DFT results

compound & symmetry & method & result \\
\hline
Wadsley–Roth Nb$_{9}$O$_{25}$V & - & r2SCAN meta-GGA & volume 14 A^3/atom \\
AuLuO$_{2}$ & R-3m & HSE06 hybrid DFT & computed minimum direct energy gap 3.52 eV \\